Simulation summary

C in Fd-3m, B on C's site, neutral, 1 unpaired electron | HSE06 (partly with r2SCAN force constants) + T-matrix and Boltzmann transport (remark: the same calculation in r2SCAN missed its lab check; leaves out scattering by the defect's spin or reorientation; the change in the bonds probably reaches beyond the atoms calculated; rough, as its electronic state depends on the k-points; the force constants are rough) | 300 K lattice thermal conductivity at a defect density of 1E17 cm-3: 2610 W/(m·K) | kL (300 K, defect conc. 1e18 cm⁻³): 2580 W/(m·K) | κph (T = 300 K, n_def = 1 × 10¹⁹ cm⁻³): 2310 W/(m·K) | lattice thermal conductivity at room temperature for a defect concentration of 1 × 10²⁰ cm⁻³: 1410 W/(m·K) | κL at room temperature with 1 × 10²¹ defects/cm³: 536 W/(m·K)
NbCl5 adsorbed on the clean, buckled-dimer Si(100)-p(2×2) surface, non-dissociative adsorption, θ = 0.85 nm⁻² | r2SCAN+rVV10 (remark: the gap nearly closes, so it's sensitive to the cell and method; at best metastable, as a reacted form is lower in r2SCAN+rVV10) | Bader charge on the adsorbate (net, positive for electron loss): -2.16 e | VL shift upon adsorption: 0.62 eV | absolute net spin population of the adsorbate from Hirshfeld analysis: 2.57 μB
the gas-phase ligand exchange SiH3N(CH3)2 + AlCl3 → SiH2ClN(CH3)2 + AlHCl2 | transition-state theory with Eckart tunneling on PW6B95-D3(BJ)//ωB97X-D3(BJ) (remark: not checked against measurements; the pair may be trapped as a complex) | log10 of the high-pressure-limit rate constant (cm³ molecule⁻¹ s⁻¹) at 100 °C: -17.1 | log10 of the high-pressure-limit rate constant (cm³ molecule⁻¹ s⁻¹) at 200 °C: -16.8 | log10 of the high-pressure-limit rate constant (cm³ molecule⁻¹ s⁻¹) at 300 °C: -16.5 | log10 of the high-pressure-limit rate constant (cm³ molecule⁻¹ s⁻¹) at 400 °C: -16.3
initially adsorbate-free monoclinic ZrO2(-111) after uptake of 10.5 HF per nm², 1.33 nm² supercell | r2SCAN+rVV10 (remark: a rebuilt layer, which a real surface needn't reach; from a provisional projection) | average H–O ICOHP of added H bonded to 1 O: -9.23 eV | mean H-O bond order (ICOBI) for added H bonded to 1 O: 0.74
180° DW on (11-20) in wurtzite-type Al0.500Mg0.250Hf0.250N, (11-20) armchair IDB, one 240-site random-alloy cell | LDA on r2SCAN+rVV10 geometries (remark: not checked against measurements) | areal energy density of the domain wall: 201 mJ/m² | mean Eb for domain wall motion by one step, wall kept flat: 102 mJ/m²
ScRuP in #189, relaxed using the r2SCAN functional | HSE06 + Boltzmann transport with a constant mean free path (remark: the same calculation in r2SCAN missed its lab check; so anisotropic that a polycrystal's value can lie far from the mean) | initial slope dρ_H/dB of the ordinary Hall resistivity for B ∥ a at 295 K (negative if electron-like): -7.65 ×10⁻¹⁰ m³/C | ordinary part of the weak-field Hall coefficient at 295 K for H//c (RH < 0 if electron-like): 52.1 ×10⁻¹⁰ m³/C | orientation-averaged normal Hall coefficient at 295 K (low field, negative for n-type conduction): 12.3 ×10⁻¹⁰ m³/C
α-cristobalite SiO2(101) with 4.9 single silanols per nm², reaction O-SiH2I* + H → O-SiHI* + H2 (hydrogen abstraction by a radical; following O-H* + SiH2I2 → O-SiH2I* + HI; the grafted Si is bonded to one O of the surface), 1.63 nm² cell | r2SCAN+rVV10 | difference in surface-normal dipole per cell, reacted surface without any gaseous product minus the step's starting surface (positive towards the vacuum): -0.04 e Å
indium gallium zinc oxide (ZnInGaO4) in #160, vanadium on the indium site, modeled as ordered, 1 x 10^20 defects per cm^3 of charge +2, ignoring phonon scattering by free carriers, mean over all directions | r2SCAN + T-matrix and Boltzmann transport (remark: this method missed its lab check on dopants that give free carriers; the defect's scattering is probably a little low; the change in the bonds probably reaches beyond the atoms calculated; the real, disordered material conducts heat much less well) | lattice thermal conductivity (T = 300 K, boundary mean free path Λb = 20 nm): 4.67 W/(m·K) | lattice thermal conductivity (T = 300 K, boundary mean free path Λb = 100 nm): 7.62 W/(m·K) | lattice thermal conductivity (T = 300 K, boundary mean free path Λb = 1000 nm): 12.7 W/(m·K)
Ru(cyclo[CH2CHCHCHCHCH])(C6H6) adsorbed on Ru(0001) | RPBE//rev-vdW-DF2 (remark: the same calculation in rev-vdW-DF2 missed its lab check) | reaction energy of formation from solid ruthenium, gaseous CH4 and gaseous H2: 15.01 eV
aqueous [Sn(C3H2O4)(OH)4]²⁻, octahedral, singlet, ligand bound by 2 carboxyl O; ligand, in any protonation state: malonate | B3LYP-D4/C-PCM with no outer waters | shortest distance from Sn to a coordinated carboxyl O atom: 2.155 Å | max r(Sn–O) for bound carboxyl O: 2.167 Å | Sn–OH distance: 2.059 Å
one fluorine atom on defect-free free-standing single-layer hexagonal BN, where the atom lands | RPBE-D3(0) on r2SCAN+rVV10 geometries | net spin moment: 1 μB
single Mg atom adsorbed on clean TiN(111) with Ti as the outermost layer | RPBE (remark: the same calculation in r2SCAN+rVV10 missed its lab check on barriers; the program warned about an electronic state; the slab's magnetism may be an artefact) | hopping diffusion barrier E_hop along the lowest-barrier direction: 0.050 eV
unsupported 6-cation-layer (001) slab cleaved from ferroelectric o-HfO2 (Pca21), polar axis ∥ c, NH3 coverage of 1 per 26 Å² cell on each face, face signs from as-cut P | r2SCAN on r2SCAN+rVV10 geometries (remark: not checked against measurements; the film left that phase as it relaxed, and what it became depends on the search; sensitive to the arrangement of H) | difference in vacuum energy level, positively poled face minus negatively poled face: 0.00 eV
pre-reactive complex for the oxidative addition reaction Ni(CO)3 + NH3 → NiH(NH2)(CO)3 in the gas phase, 2S+1 = 1 | ωB97X-D3(BJ) | distance between the N and H atoms whose bond is broken in the reaction: 1.01 Å | Mayer bond order of the reaction's scissile N–H bond: 0.99 | Ni-N bond distance (bond that forms during the reaction): 2.13 Å | MBO(Ni–N) for the bond formed during the reaction: 0.28 | Ni-H bond distance (bond that forms during the reaction): 2.67 Å | MBO(Ni–H) for the bond formed during the reaction: 0.00
tungsten disilicide (WSi2), [001] step on the (110) surface, C11b structure, unreconstructed, one layer high, from the vicinal (210) surface with terraces 6.8 Å wide | DFT (PBEsol) (remark: the same calculation in r2SCAN+rVV10 missed its lab check) | ledge formation energy per edge repeat unit: 1157 meV | step energy per unit length: 148.0 meV/Å
the transition state of the gas-phase ligand exchange Ta(CH3)3Cl2 + Si2H6 → TaH(CH3)3Cl + SiH3SiH2Cl, singlet path | ωB97X-D3(BJ) | magnitude of the imaginary wavenumber: 138 1/cm | Ta–Si bond length (additional bond between the reactants): 3.24 Å | Mayer bond order for the additional inter-reactant Ta-Si bond: 0.18 | Hirshfeld charge of the first reactant fragment: 0.06 e